harmonic transition-state theory on RPBE//rev-vdW-DF2 predicts that RuOF4* dissociation to RuOF3* + F* at the (0001) surface of ruthenium has a log₁₀ of the forward rate constant kf (s⁻¹) at 200 °C of 11.9, a log₁₀ of the forward rate constant kf (s⁻¹) at 300 °C of 12.2, a log₁₀ of the forward rate constant kf (s⁻¹) at 400 °C of 12.4, a log10 of the reverse rate constant in s⁻¹ at 300 °C, per site at unit coverages of 6.3 and a log10 of the reactive sticking coefficient at 300 °C of 0.0. GGA-PBEsol predicts that the band of the Si-O stretch of OH bonded to Si (mixed with the motion of the slab's own bonds; the higher in wavenumber of 2 such; one mode per cell) at the reacting site before the step O-H* + O-HfCl3* → (O)2HfCl2* + HCl (earlier: HfCl4 binds at O-H and loses Cl as HCl) on amorphous SiO2 surface carrying 4.1 × 10¹⁴ OH/cm² (cell covering 1.5 square nanometres) (remark: one small patch, and a learned potential made the glass) has a mean length of the bonds involved in the stretch of 1.598 angstrom. HSE predicts that interstitial H near the interface of SiO2 with Al0.25Ga0.75N of either polarity (4.8 Å into the Al0.25Ga0.75N from interface 2, the N face, (000-1), of Al0.25Ga0.75N against SiO2, bonded to 1 N at charge +1, bonded to 2 Al + 1 Ga at charge -1) (remark: one site in one model; shallow levels aren't counted) has a stable charge state q at EF = EV (Al0.25Ga0.75N) of 1 e and a q (EF at Al0.25Ga0.75N CBM) of -1 e. r²SCAN+rVV10 gives AlN (wurtzite), Ga content 83.3% of cation sites (0 GPa, one Ga40Al8N48 quasirandom supercell, lowest of the unconstrained ferroelectric switching paths found, 48 formula units) a VTS per cation of 22.84 Å³, a transition-state c/a ratio of 1.643 and a computed Eg (at the transition state) of 2.5 eV.